According to HSE06, Ga2Se2Te (space group I41md) (-4.5% biaxial strain in the (110) plane) has a perpendicular strain ε_⊥ along the (110) normal of 3.358 %.
According to r²SCAN, ZrSiO4 (space group I41/amd) (+3% isotropic strain within the (110) plane) has a perpendicular strain ε_⊥ along the (110) normal of -3.520 %.
At the GGA-PBEsol level, LaNiPdAs2 (space group I-4m2) (+1.5% biaxial strain in the (110) plane) shows a perpendicular strain ε_⊥ along the (110) normal of -1.537 %.
At the r²SCAN level, chromium tungsten antimonide (Cr3WSb8) (space group P422) (-2.4% isotropic strain within the (110) plane) shows a perpendicular strain ε_⊥ along the (110) normal of 1.541 %.
At the r²SCAN level, cobalt hafnium silicide (Co2HfSi2) (space group I4/mmm) (+2% isotropic strain within the (110) plane) shows a perpendicular strain ε_⊥ along the (110) normal of -1.026 %.
According to r²SCAN, K2LiScI2Br4 (space group I4/m) (+1.5% biaxial strain in the (110) plane) has a perpendicular strain ε_⊥ along the (110) normal of -1.184 %.
According to r²SCAN, Nb2Co intermetallic (space group I4/mcm) (-1.5% isotropic strain within the (110) plane) has a perpendicular strain ε_⊥ along the (110) normal of 1.896 %.
At the r²SCAN level, CaCuO2 (space group P4/mmm) (-1.6% biaxial strain in the (110) plane) shows a perpendicular strain ε_⊥ along the (110) normal of 0.665 %.